{"compound": "SrZnSnSe4", "space_group": "Ama2", "method": "r²SCAN+rVV10", "bulk modulus [GPa]": 37}